{"formula": "rock-salt TaC", "sg": "Fm-3m", "case": "(001) surface, 9.0 Å film", "xc": "revPBE", "remark": "doubtful: it includes the strain energy of another functional's geometry", "surface energy [J/m^2]": 1.45, "measured": "TaC (phase not stated): mean surface energy 1.29 J/m² (1373 K)"}
{"formula": "MnCu", "sg": "R-3m", "case": "(10-10) surface, 5.6 Å film", "xc": "PET-MAD-S 1.6 (machine-learned potential)", "surface energy [J/m^2]": 2.37}
{"formula": "AgCuAl₂(112̄0) surface", "sg": "R3m, no. 160", "case": "4.3 Å thick layer", "xc": "DFT (PBE)", "surface energy [J/m^2]": 1.02}
{"formula": "PtNiGeSi(110) surface", "sg": "P4mm, no. 99", "case": "9.4 Å thick layer", "xc": "DFT (PBE)", "remark": "doubtful: it includes the strain energy of another functional's geometry", "surface energy [J/m^2]": 0.56}
{"formula": "TaTe4", "sg": "P4/mcc", "case": "(100) surface, 6.6 Å film", "xc": "PET-OMat-S (machine-learned potential)", "surface energy [J/m^2]": 0.05}
{"formula": "Ta₂CrSi₆(001) surface", "sg": "C222, no. 21", "case": "6.5 Å thick layer", "xc": "DFT (PBEsol)", "remark": "doubtful", "surface energy [J/m^2]": 2.47}
{"formula": "GeSiO4", "sg": "P21", "case": "(100) surface, 4.4 Å film", "xc": "LAK", "remark": "doubtful: it includes the strain energy of another functional's geometry", "surface energy [J/m^2]": 0.60}
{"formula": "CdZn2Se3", "sg": "Imm2", "case": "(010) surface, 12.5 Å film", "xc": "Stillinger-Weber (force field)", "surface energy [J/m^2]": 0.91}
{"formula": "Ta2W2TiC5", "sg": "I4/mmm", "case": "(110) surface, 6.6 Å film", "xc": "DFT (PBEsol)", "surface energy [J/m^2]": 1.68}
{"formula": "TaW", "sg": "Cmmm", "case": "(100) surface, 6.4 Å film", "xc": "DFT (PBE)", "remark": "doubtful: it includes the strain energy of another functional's geometry", "surface energy [J/m^2]": 3.58}
{"formula": "ZnLa₂P₂Te(112̄0) surface", "sg": "P6̄m2, no. 187", "case": "9.2 Å thick layer", "xc": "PET-OMat-S+D3(BJ) (machine-learned potential)", "surface energy [J/m^2]": 0.73}
{"formula": "hafnium silicon telluride(100) surface", "sg": "P4/nmm, no. 129", "case": "7.3 Å thick layer", "xc": "DFT (r2SCAN)", "remark": "doubtful: it includes the strain energy of another functional's geometry", "surface energy [J/m^2]": 1.50}
{"formula": "CoCuSi₄(112̄0) surface", "sg": "R3̄m, no. 166", "case": "7.8 Å thick layer", "xc": "PET-OMat-S (machine-learned potential)", "surface energy [J/m^2]": 1.11}
{"formula": "Sc₄O₃Se₂S(100) surface", "sg": "C2, no. 5", "case": "17.5 Å thick layer", "xc": "DFT (LDA)", "remark": "doubtful: it includes the strain energy of another functional's geometry", "surface energy [J/m^2]": -0.03}
{"formula": "ZrRuNiSi2", "sg": "I-4m2", "case": "(100) surface, 5.8 Å film", "xc": "r2SCAN+rVV10", "remark": "doubtful: it includes the strain energy of another functional's geometry", "surface energy [J/m^2]": 2.72}
{"formula": "AlB2-type zirconium boride(112̄0) surface", "case": "9.4 Å thick layer", "xc": "RPBE", "remark": "doubtful: it includes the strain energy of another functional's geometry", "surface energy [J/m^2]": 3.37}